Computed values

Co$_{3}$MoSiGe$_{3}$ (space group P1, No. 1) by DFT (r2SCAN) → longest distance from Mo to its first shell of neighbours 2.911 Å